Simulation summary

Calculations on ordered Cd$_{0.25}$Zn$_{0.75}$S$_{0.75}$Se$_{0.25}$ (space group Cm) (+1.6% biaxial strain parallel to (001)) with PET-MAD-S 1.6 (machine-learned potential) yield a ΔE vs. the undeformed cell of 3.317 meV atom⁻¹ and a direction-averaged in-plane stress σ$_{ip}$ (positive for tension) of 1.494 GPa.
Calculations on NbMn (space group R$\bar{3}$m) ([1$\bar{1}$00], [0001] shear strain component = +3%) with PET-MAD-S 1.6 (machine-learned potential) yield a ΔE vs. the undeformed cell of 1.750 meV atom⁻¹ and a shear stress of 1.139 GPa.